Calculated properties

Calculations on trigonal Ta3Nb2VN6 (space group P3, no. 143) with PBE yield a formation energy of -1.14 eV per atom.

With PBEsol, we obtain for HfMoN2 (space group P-6m2) a density of states within about 0.4 eV of the Fermi level of 0.277 states/eV per atom.

Calculations on tetragonal TaNiAl2(100) (space group I-4m2, no. 119) (thickness t = 3.7 Å) with LDA (remark: doubtful) yield a density of states within about 0.2 eV of the Fermi level of 0.559 states/eV per atom.

Calculations on aluminum substituting for carbon in buetschliite (K2CaC2O6) (doped with 12.5% aluminum) with r²SCAN yield a lattice constant a of 5.486 Å, a lattice constant c of 17.95 Å, a mean distance from the doped site to its 3 nearest neighbours of 1.677 Å and a change in volume per atom of 3.270 %.

Calculations on a neutral nitrogen monovacancy (site 1 of 2) in trigonal HfWN (space group P31m, no. 157) (27-atom supercell, referenced to the pure elements) with LDA yield a formation energy of 3.86 eV.

Measurements on MgO (Fm-3m) find an ionisation energy of 6.7 eV (MIES). With HSE06@PBE, we obtain for h-MgO(10-10) (space group P63/mmc, no. 194) (thickness t = 9.1 Å) an ionization potential of 6.56 eV.

With PBEsol, we obtain for orthorhombic Ta3V2C5(001) (space group Immm, no. 71) (thickness t = 7.7 Å) a theoretical band gap of 0.00 eV.

Calculations on monoclinic Sn7S2Se5(100) (space group C2/m, no. 12) (thickness t = 8.4 Å) with vdW-DF yield an ionization potential of 4.71 eV.

In the lab, ZnTe (zincblende, F-43m) shows an electron affinity of 3.53 eV. Calculations on the (11-20) surface of wurtzite ZnTe (space group P63mc) (12.8 Å film) with AM05 yield an electron affinity of 3.17 eV.

With LDA, we obtain for Bi substituting for Te in Sn2S2SeTe (space group P3m1) (under -0.75% of biaxial strain in the (0001) plane (on the ordered crystal's own axes), 1 in 4) a density of states within about 0.4 eV of the Fermi level of 0.287 states/eV per atom.

Calculations on trigonal W4S5Se3 (space group P3m1, no. 156) with PBE+D3(BJ) yield a lattice constant a of 3.198 Å and a lattice constant c of 24.75 Å.

With revPBE, we obtain for monoclinic Hg5Se2Te3(100) (space group C2, no. 5) (thickness t = 5.1 Å) (remark: doubtful: the cells may differ in a second way, such as a distortion that only some of them made, so their differences needn't come from the stated change) an ionization potential of 5.14 eV.

Calculations on a sheet of rhombohedral CdSnS2 (space group R3m, no. 160) (1 layer thick) with rev-vdW-DF2 (remark: doubtful) yield an electron affinity of 5.56 eV.

With PBE, we obtain for indium substituting for gallium (14-fold site) in rhombohedral Li2RhPtGa4 (space group R-3m, no. 166) (+2% (0001) biaxial strain ({111} of the parent cubic lattice), 1 out of 16 replaced) a density of states within about 0.4 eV of the Fermi level of 0.333 states/eV per atom.

Calculations on orthorhombic RuNiSi2(100) (space group Pmn21, no. 31) (thickness t = 9.0 Å) with HSE06 yield a theoretical band gap of 0.00 eV.

With PBEsol, we obtain for tetragonal ZrVSi(100) (space group P4/nmm, no. 129) (thickness t = 11.1 Å) a density of states within about 0.2 eV of the Fermi level of 0.744 states/eV per atom.

With PET-OMAD-S (machine-learned potential), we obtain for Zr4AuP (space group P4/mcc) a lowest optical phonon at the zone centre (negative if imaginary) of 57.49 cm⁻¹.

With LDA, we obtain for a neutral native aluminum interstitial in rhombohedral Al4C3 (49-atom supercell at +1.5% equibiaxial strain parallel to (0001), Al-rich growth conditions) (remark: doubtful: it includes the strain energy of another functional's geometry) a formation energy of 3.65 eV.

With LDA, we obtain for monoclinic Pt2Ni2Pd (space group Cm, no. 8) a net magnetic moment of 0.44 μB per atom.

Calculations on Sb4SeTe5 (space group Cm) with PBEsol yield a volume of 30.7 Å³ per atom.

With r²SCAN+rVV10, we obtain for anti-K2NiF4-type Ca4As2O a volume of 22.4 Å³ per atom.

With PBE+D3(BJ), we obtain for a neutral native molybdenum interstitial in orthorhombic NbW2MoSe8 (space group Pmm2, no. 25) (24-atom supercell, referenced to the pure elements) a formation energy of 1.58 eV.

Calculations on rhombohedral InSbTe3 (space group R3m, no. 160) with PBE (remark: doubtful) yield a density of states within about 0.2 eV of the Fermi level of 0.175 states/eV per atom.

With SevenNet-0 (machine-learned potential), we obtain for a neutral C vacancy in rock-salt NbC (space group Fm-3m) (32-atom cell, Nb-rich) a formation energy of -1.06 eV.

Calculations on rhombohedral Cd5S4Se(11-20) (space group R3m, no. 160) (thickness t = 4.2 Å) with PBE yield an ionization potential of 5.96 eV.

Calculations on a neutral B vacancy (next to 6 B) in B6P (space group R-3m) (28-atom cell, P-rich) with SCAN (remark: doubtful: it includes the strain energy of another functional's geometry) yield a formation energy of 4.80 eV.

With r²SCAN, we obtain for WMo3Te2S6 (space group Pm) a hole mass (harmonic mean over directions) of 0.955 m_e.

With PBE+D3(BJ), we obtain for Janus SnSSe a volume of 24.0 Å³ per atom.

With LDA, we obtain for 1T-PtSe2 (space group P-3m1) a density of states within about 0.2 eV of the Fermi level of 0.256 states/eV per atom.

With r²SCAN, we obtain for rhombohedral InGaN2(11-20) (space group R-3m, no. 166) (thickness t = 9.4 Å) a work function of 4.79 eV.

Calculations on monoclinic KH2OCl3 (space group Pc, no. 7) with PBEsol yield a volume of 20.8 Å³ per atom.

Calculations on rhombohedral SrPbPI (space group R3m, no. 160) with rev-vdW-DF2 yield a lattice constant a of 4.331 Å, a lattice constant c of 24.44 Å, a density of 5.680 g/cm³, a mean distance to the nearest neighbour of 3.022 Å and a mean spacing of the layers of 8.146 Å.